r2SCAN meta-GGA predicts that Tm3GaO6 (space group Cmc21) has a distance to the next valence band of 0.08 eV.
r2SCAN meta-GGA predicts that Sc4Ru3Ag (space group P4/mmm) has an interband ε2 (3 eV) of 13 and an interband ε2 (5 eV) of 11.
r2SCAN meta-GGA gives Zr2Pd4GaAl (space group P-3m1) a shear modulus of 50.5 GPa, a Young's modulus of 137 GPa, a Poisson ratio of 0.36, a density of 8.58 g/cm³, a hydrostatic bulk modulus of 159 GPa and a universal anisotropy index of 0.24.
r2SCAN meta-GGA predicts that Ca2Pt4Al3Ge (space group P-4m2) has an interband ε2 (0.5 eV) of 96, an interband ε2 (0.75 eV) of 53, an interband ε2 (1 eV) of 32, an interband ε2 (1.25 eV) of 34, an interband ε2 (1.5 eV) of 22 and an interband ε2 (2 eV) of 15.
r2SCAN meta-GGA gives Ti2Nb4Ga3C3 (space group C2/c) a theoretical band gap of 0.00 eV.
r2SCAN+rVV10 predicts that SrGeSe2 (space group Pmc21) has a gap slope with pressure of -20.0 meV/GPa, a theoretical gap slope with log volume of 0.87 eV, a theoretical least direct gap slope with log volume of 1.47 eV and a hydrostatic bulk modulus of 43.3 GPa.
r2SCAN meta-GGA predicts that Cu4ZnIn (space group F-43m) has a permittivity at 633 nm (ε1) of -14 and a permittivity at 633 nm (ε2) of 17.
r2SCAN meta-GGA gives Ba3Au4Zn7 (space group C2/m) an interband ε2 (3 eV) of 9.2 and an interband ε2 (5 eV) of 4.6.
r2SCAN meta-GGA gives Ta4AlB10 (space group P6/mmm) a mean interband ε2 from 800 to 2500 nm of 49.
r2SCAN meta-GGA gives La2Ir3CuAl4 (space group P-4m2) (remark: metallic, and in good metals electrons carry most of the heat) a bulk over shear modulus of 5.68, a longitudinal sound speed of 4.12 km/s, a transverse sound speed of 1.56 km/s, a mean sound speed of 1.77 km/s, a Debye temperature of 197 K and a minimum lattice thermal conductivity of 0.57 W/(m K).
r2SCAN meta-GGA predicts that La2Ni4Si3P (space group P4mm) has a states at the Fermi level of 0.59 per eV per atom.
r2SCAN meta-GGA predicts that CaMg4Sn5 (space group P4/mmm) has a states at the Fermi level per eV per atom of its element (Ca 3d) of 0.36, a states at the Fermi level per eV per atom of its element (Sn 5s) of 0.063 and a states at the Fermi level per eV per atom of its element (Sn 5p) of 0.55.